Simulation summary

r2SCAN+rVV10 run on amorphous SiO2 with 4.1 OH per nm², tetrakis(dimethylamido)hafnium adsorbed on a full inhibitor layer of (3-aminopropyl)triethoxysilane (bound by APTES + H* → SiC7H18NO2* + C2H6O; 1.4 per nm²), 1.45 nm² cell (remark: one patch of a glass that a learned potential made; the slab has a lower form) finished: closest approach of the molecule's Hf to any inhibitor H atom = 3.36 Å, height of the precursor Hf atom above the topmost heavy atom of the undisturbed layer = 1.5 Å, q_Bader of the adsorbed molecule = 0.03 e
transition-state theory on r2SCAN+rVV10 run on bare C54-TiSi2(001), reaction C4H10O3P* → C4H10O2P* + O* at a full inhibitor layer of butylphosphonic acid (bound by BuPO3H2 → PC4H10O3* + H*; 3.8 per nm²), 1.57 nm² cell (remark: this method missed its lab check on layers' densities and losses; a higher saddle may lie on the way; the slab has a lower form) finished: Arrhenius activation energy for the forward reaction (250 °C) = 1.73 eV, log10 of the forward Arrhenius prefactor in s⁻¹ at 250 °C = 13.3, common logarithm of the forward-reaction rate coefficient in s⁻¹ at 250 °C = -3.3, log10 of forward reaction events per site per second at 250 °C, disregarding the reverse reaction = -3.3
RPBE//rev-vdW-DF2 run on elementary step Al(Me-AMD)I* → Al(Me-AMD)* + I* over the Al–Ni-terminated (110) surface of NiAl, Me-amd: N,N'-dimethylacetamidinate (remark: the saddle has no imaginary mode on a rigid slab; the top lies below the separated reactants or products) finished: activation barrier relative to the adsorbed reactant = -0.10 eV
r2SCAN+rVV10 run on bare monoclinic ZrO2(-111), reaction MoO2Cl2 → MoO2Cl* + Cl* (dissociative adsorption), surface cell area 1.33 nm² (remark: not checked against measurements) finished: energy of adsorption before reaction, with negative values for bound states = -2.96 eV, ΔE_rxn from the separated reactants to the product = -3.01 eV, E_rxn at the most stable site found (product vs. separated reactants) = -3.20 eV
DFT-HSE06 run on monoclinic HfO2 in P21/c, interstitial hydrogen next to carbon substituting for oxygen (H_i–C_O), O site surrounded by 3 Hf atoms averaging 2.08 Å away, m_tot(q = +3) = 0 μB, m_tot(q = +2) = 1 μB, q = +3 not in its ground-state configuration (remark: it has rearranged away from the named sites; one charge is never the lowest (negative U); one vibration describes it poorly; from an extrapolated curve; such values missed their lab check) finished: Huang–Rhys factor in charge state +2, starting from the geometry of charge state +3 = 96
HSE06 on r2SCAN geometries run on amorphous indium gallium zinc oxide with an atomic ratio of In:Ga:Zn = 4:2:3, In atom (bonded to 6 O; 2.53 Å from the defect) at interstitial H (charge +1; as a hydroxyl; nearest metals Zn at 2.5 Å, Zn at 2.5 Å, In at 2.5 Å, Ga at 2.8 Å and Ga at 2.8 Å) (remark: such values missed their lab check, which had only other elements; a learned potential made the glass) finished: ¹¹⁵In quadrupolar coupling constant C_Q = -389 MHz
LAK ΔSCF on r2SCAN geometries run on amorphous InGaZnO4 of low density (5.24 g/cm³), In atom (with a share of the trapped electrons; neighbours O at 2.16, 2.19, 2.29 and 2.33 Å; nearest metal Ga at 2.70 Å; 4.15 Å from the defect) at interstitial H (charge -1; as a hydroxyl; nearest metals In at 2.4 Å, In at 2.5 Å, Zn at 2.6 Å, Zn at 2.8 Å and Ga at 3.1 Å) (remark: not checked against measurements; a learned potential made the glass; metals trap two of the electrons, and in HSE06 such forms are almost never as stable as charge +1; includes a lasting rearrangement of the glass; without the cell's charged background, about 0.2 eV higher per unit of positive charge) finished: ΔBE(In 3d) relative to the In mean in the defect-free film = -0.42 eV
r2SCAN ΔSCF on HSE06 geometries run on amorphous SiO2 on amorphous InGaZnO4 (model 2), Si atom (bonded to 4 O at 1.57 to 1.77 Å; 2.1 Å from the defect's centre; 5.9 Å into the amorphous SiO2 from the interface) at an O vacancy (charge +2; 4.4 Å into the amorphous SiO2 from the interface) in a stack (remark: atoms' shifts narrowly missed their lab check; one small model of the interface; not converged with the cell's size; a final state kept from drawing electrons into an empty level; the frozen core made Si's shifts 12% too large in test molecules) finished: Si 2p core-level shift (CLS) referenced to the same atom in the defect-free cell = 2.46 eV
r2SCAN ΔSCF on r2SCAN+rVV10 geometries run on pristine Mo(110), Cl atom (in Cl2Mo; bonded to Mo, and to Mo of the surface) of the adsorbed product of the step MoCl3* → MoCl2* + Cl* (earlier: MoCl5 dissociates at its bond to Cl, then the fragment gives Cl to the face), adsorption density 0.89 nm⁻² (remark: its lab check passed, but had no case like this; the product may have lower forms) finished: Fermi-referenced Cl 2p3/2 XPS binding energy calibrated to a single measured peak = 198.85 eV
scalar-relativistic ωB97M-V run on an isolated pair of neutral Ga and As atoms, lowest electronic state found, relative to the separate atoms (remark: not checked against measurements) finished: interatomic potential at 2 Å = -0.903 eV, interatomic potential at 2.2 Å = -1.618 eV
rev-vdW-DF2 run on adsorbate-free α-Al2O3(0001), ordered monolayer of C6H6O (R-OH → RO* + H*, R = phenyl, H* on a surface anion), packing density 2.56 molecules/nm², 1 per supercell (remark: this kind of calculation missed its lab check) finished: coating thickness t (highest atom of the surface before coating to highest atom of the monolayer, H ignored) = 3.9 Å
r2SCAN-D4/SMD//B3LYP-D4 run on aqueous reaction HF + H8O13Si8 (SMILES O[Si]12O[SiH]3O[SiH]4O[SiH]5O[SiH](O3)O[SiH](O[SiH](O5)O[SiH](O4)O1)O2) → H9FO13Si8 (SMILES O[SiH]1O[SiH]2O[SiH]3O[SiH](O1)O[SiH]1O[SiH](O3)O[SiH](O2)O[Si](O)(F)O1), 1 M in pure H2O, no dissociation, no explicit solvent waters (remark: checked against only a few measurements; the continuum hydrates HF too weakly) finished: ΔrG(25 °C) = -15.9 kJ/mol
transition-state theory with Eckart tunneling on PW6B95-D3(BJ)//ωB97X-D3(BJ) run on gas-phase reaction C6H5NH2 + Si(O)(OSiH3)2 → Si(OH)(OSiH3)2(NHC6H5), second reactant: a molecular model of a silanone, which is an Si=O; surface modeled: silica (remark: not checked against measurements; in ωB97M-V at 300 °C it's limited by collisions, so only an upper bound; overstated, as the saddle lies below the reactants) finished: decadic logarithm of the reaction rate constant in cm³ per molecule per second at 100 °C in the high-pressure limit = -9.5, decadic logarithm of the reaction rate constant in cm³ per molecule per second at 200 °C in the high-pressure limit = -9.5, decadic logarithm of the reaction rate constant in cm³ per molecule per second at 300 °C in the high-pressure limit = -9.5, decadic logarithm of the reaction rate constant in cm³ per molecule per second at 400 °C in the high-pressure limit = -9.9
DFT-PBEsol run on titanium at the Σ13 (31-40)[0001] symmetric tilt boundary of hexagonal close-packed Ru, solute concentration at the boundary of 1 atom/0.83 nm² (remark: only its sign in r2SCAN was checked against measurements) finished: solute-induced change in the work of separation per solute atom in the Rice-Wang model, solute staying where cleavage leaves it (negative = embrittling) = 0.08 eV
HSE06 (partly with r2SCAN force constants) + T-matrix and Boltzmann transport run on monoclinic Ga2O3, carbon substituting for gallium (C_Ga), C relaxed away from the tetrahedral Ga position, charge state +1, 1 × 10²⁰ defects per cm³, phonon–carrier scattering not included (remark: the same calculation in r2SCAN missed its lab check on dopants that give free carriers; the longest shear waves are probably too slow) finished: average phonon-defect relaxation rate 1/τ at 1 THz, mass mismatch only = 0.050 ns⁻¹
rev-vdW-DF2 on r2SCAN+rVV10 geometries run on a-SiC:H with 42 at.% H (modeled as Si40C44H60), one N2 molecule, lowest-energy site in one cell, centered 2.27 Å from the nearest atom of the pristine glass, shortest contact N–H 2.29 Å (remark: not checked against measurements; the glass is a bond-switching model) finished: solution energy E_sol (gas-phase reference, negative = bound) = 0.09 eV